First-principles data

| formula | space group | system | functional | remark | net p spin on the atom (in its PAW sphere) [electrons] |
|---|---|---|---|---|---|
| c-BN | - | pair made of B-site C and N-site O, charge +1, spin 1/2, about C3v symmetry, nucleus: N with 1 C at 1.44 Å and 3 B at 1.58 to 1.60 Å, 1.44 Å from the atom with the most spin, mean of 3 alike | DFT-HSE06 | - | -0.001 |
| monoclinic HfO2 | P2_1/c, monoclinic | pair made of Hf-site La and Li in an interstitial position, charge +2, spin 1, about C1 symmetry, nucleus: Li with 5 O at 1.80 to 2.26 Å and 3 Hf at 2.51 to 2.78 Å, part of the defect, 2.03 Å from the atom with the most spin | DFT-HSE06 | - | -0.001 |
| β-Si3N4 | P6_3/m, hexagonal | pair made of N-site O and antisite Si on the N sublattice, charge -1, spin 1/2, on the N site with 3 Si at a mean 1.74 Å and the N site with 3 Si at a mean 1.74 Å, about C1 symmetry, nucleus: N with 3 Si at 1.72 to 1.78 Å, 1.78 Å from the atom with the most spin | DFT-HSE06 | - | 0.020 |
| wurtzite GaN | - | pair made of Ga-site Al and Ga-site Mn, charge -1, spin 5/2, about C1 symmetry, nucleus: N with 3 Ga at 1.90 to 1.91 Å and 1 Mn at 2.08 Å, 2.08 Å from the atom with the most spin | DFT-HSE06 | - | 0.015 |
| sapphire (Al2O3) | - | Al-site Ru, charge +1, spin 1, about C1 symmetry, nucleus: O with 3 Al at 1.85 to 2.00 Å and 1 Ru at 1.96 Å, 1.96 Å from the atom with the most spin | DFT-HSE06 | - | 0.044 |
| monoclinic Ga2O3 | - | Ga-site Li, charge 0, spin 1, on the Ga site with 4 O at a mean 1.84 Å, about C1 symmetry, nucleus: O with 1 Li at 1.97 Å and 2 Ga at 2.02 Å, with the most spin | DFT-HSE06 | - | 0.724 |
| monoclinic ZrO2 | P21/c | Ge on Zr's site next to Hf on Zr's site, charge -1, spin 1/2, about C1 symmetry, nucleus: O with 1 Ge at 1.84 Å and 2 Zr at 2.10 to 2.18 Å, 1.84 Å from the atom with the most spin | DFT-HSE06 | this charge is never the stable one | 0.063 |
| rock-salt MgO | - | pair made of Mg-site Ga and Mg-site Ga, charge -1, spin 1/2, about C2h symmetry, nucleus: O with 4 Mg at 1.90 to 2.12 Å and 1 Ga at 2.13 Å, 2.13 Å from the atom with the most spin, mean of 2 alike | DFT-HSE06 | this charge is never the stable one | 0.032 |
| ordered Hf0.5Zr0.5O2 | Pc, monoclinic | Hf-site Ta, polar orthorhombic phase, Hf and Zr in alternate (001) planes, charge -2, spin 1/2, about C1 symmetry, nucleus: O with 2 Hf at 2.13 to 2.26 Å and 2 Zr at 2.15 to 2.25 Å, 3.7 Å from the atom with the most spin | DFT-HSE06 | this charge is never the stable one | 0.005 |
| wurtzite AlN | P63mc | Ca on Al's site next to Li on Al's site, charge 0, spin 1/2, about C1 symmetry, nucleus: N with 1 N at 1.39 Å, 2 Al at 1.95 to 1.96 Å and 1 Li at 1.96 Å, 1.39 Å from the atom with the most spin | DFT-HSE06 | - | 0.268 |
| hexagonal La2O3 | P-3m1, trigonal | pair made of a missing O atom and H in an interstitial position, charge -3, spin 1, on the O site with 4 La at a mean 2.39 Å, about C3v symmetry, nucleus: O with 4 La at 2.30 to 2.50 Å, 2.5 Å from the atom with the most spin, mean of 3 alike | DFT-HSE06 | not fully relaxed | 0.021 |
| rutile (TiO2) | - | Ti-site vanadium, charge -1, spin 1, about D2h symmetry, nucleus: O with 2 Ti at 1.89 to 1.92 Å and 1 V at 2.01 Å, 2.01 Å from the atom with the most spin, mean of 4 alike | DFT-HSE06 | - | -0.003 |
| rutile GeO2 | - | pair made of O-site N and a missing O atom, charge 0, spin 1/2, about C2v symmetry, nucleus: N with 3 Ge at 1.80 to 1.88 Å, part of the defect, 4.37 Å from the atom with the most spin | DFT-HSE06 | this charge is never the stable one | 0.043 |
| cubic Y2O3 | - | pair made of Y-site Si and a missing O atom, charge 0, spin 1/2, on the Y site with 6 O at a mean 2.28 Å, about C1 symmetry, nucleus: O with 4 Y at 2.24 to 2.31 Å, 3.48 Å from the atom with the most spin | DFT-HSE06 | this charge is never the stable one | 0.013 |
| alpha-quartz SiO2 | P3221 | Sn on Si's site next to interstitial Li, charge 0, spin 1/2, about C1 symmetry, nucleus: O with 1 Si at 1.59 Å and 1 Sn at 1.97 Å, 1.97 Å from the atom with the most spin | DFT-HSE06 | - | 0.108 |
| bixbyite In2O3 | - | In-site Be, charge +1, spin 1, on the In site with 6 O at a mean 2.19 Å, about C1 symmetry, nucleus: O with 4 In at 2.16 to 2.29 Å, 2.62 Å from the atom with the most spin | DFT-HSE06 | a lower, rearranged state exists | 0.089 |
| zinc-blende Si0.5Ge0.5 | F-43m, cubic | pair made of F in an interstitial position and O in an interstitial position, an ordered alloy, charge 0, spin 1/2, about Cs symmetry, nucleus: O with 1 Si at 1.62 Å and 1 Ge at 1.86 Å, part of the defect, 2.61 Å from the atom with the most spin | DFT-HSE06 | this charge is never the stable one; sensitive to the k-mesh | 0.025 |
| rutile SnO2 | P42/mnm | Ru on Sn's site, charge 0, spin 1, about D2h symmetry, nucleus: O with 1 Ru at 1.99 Å and 2 Sn at 2.10 Å, 1.99 Å from the atom with the most spin, mean of 2 alike | DFT-HSE06 | - | 0.054 |
| wurtzite ZnO | P6_3mc, hexagonal | pair made of Zn-site Ag and O-site N, charge +3, spin 1/2, about Cs symmetry, nucleus: O with 3 Zn at 1.93 to 2.02 Å and 1 Ag at 2.00 Å, 3.11 Å from the atom with the most spin, mean of 2 alike | DFT-HSE06 | - | -0.039 |